Computed values

Calculations on an O atom (bonded to 2 In and 1 Ga at 1.83 to 2.11 Å) in a-InGaZnO4 at a low density of 5.53 g/cm³ (pristine structure from quench run 2) with HSE06 on r2SCAN geometries (remark: such values missed their lab check; a learned potential made the glass) yield a nuclear quadrupole coupling constant C_Q of ¹⁷O of 5.75 MHz.